Calculated properties

## rhombohedral LiBiS2 (space group No. 166)
r²SCAN results
largest effective mass of either carrier type along any direction: 17.36 m₀